DFT results

Calculations on one impact of a neutral 25 eV Kr atom on GaN(0001) with three Cl for every four top Ga atoms (normal incidence, impact parameter 1.42 Å to Cl (1.8 Å above the top) and 0.16 Å to Ga (0.1 Å below the top), slab at 0 K) with r2SCAN molecular dynamics (remark: one trajectory, not a mean) yield a highest single-atom chlorine recoil energy in the target of 5.43 eV.